Calculated properties

Calculations on CH3C(CH2)OH adsorbed on Rh(211) with detailed balance with unit sticking on optB88-vdW//rev-vdW-DF2 (remark: the same calculation in rev-vdW-DF2 missed its lab check on binding energies) yield a log10 of the thermal desorption rate constant k_des in s⁻¹ at 200 °C of -1.0, a log10 of the thermal desorption rate constant k_des in s⁻¹ at 300 °C of 2.2 and a log10 of the thermal desorption rate constant k_des in s⁻¹ at 400 °C of 4.4.